Sn dissolved in NbC (Fm-3m, cubic) (rich limits from the elemental reference phases or the onset of spontaneous vacancy formation, neglecting secondary compound phases) was studied in DFT (r2SCAN) (remark: this method missed its lab check; this route is in doubt), where its equilibrium activation energy of diffusion by Nb vacancies, from its most stable site (Nb-rich) equals 7.77 eV, its equilibrium activation energy of diffusion by C vacancies, from its most stable site (Nb-rich) equals 6.04 eV, its equilibrium activation energy of diffusion by Nb vacancies, from its most stable site (C-rich) equals 7.71 eV and its equilibrium activation energy of diffusion by C vacancies, from its most stable site (C-rich) equals 6.23 eV.